Calculated properties

When diffusion of the pair of substitutional Zn and a vacancy on Si sites along the (011) twin boundary in C54 TiSi2 (with a the shortest axis and c the longest) is calculated with DFT-PBEsol (remark: not checked against measurements), the segregation energy referenced to the identical defect in bulk TiSi2 (negative values favor segregation) is -0.54 eV.